Computed values

compound & space group & method & result \\
\hline
aluminum tantalate & P3$_1$21, No. 152 & an optimally tuned hybrid with spin-orbit coupling & theoretical band gap 8.41 eV \\
Ge$_9$Se$_{16}$F$_4$ & I$\bar{4}$, No. 82 & r²SCAN+rVV10 & volume 26.9 Å³ per atom \\